First-principles data

Within LAK on r²SCAN geometries, an O atom (bonded to 2 In and 2 Zn; 3.48 Å from the defect) at interstitial H (charge -1; as a hydroxyl; nearest metals Zn at 2.5 Å, In at 2.5 Å, In at 2.7 Å, Zn at 2.7 Å and Zn at 2.8 Å) in melt-quenched amorphous InGaZnO$_{4}$ (quench rate 270 K/ps) (remark: such values missed their lab check; a learned potential made the glass; the structure isn't a minimum in HSE06; it may ionize in a larger cell; metals trap two of the electrons, and in HSE06 such forms are almost never as stable as charge +1; includes a lasting rearrangement of the glass) is found to have a C_Q(¹⁷O) of -2.09 MHz.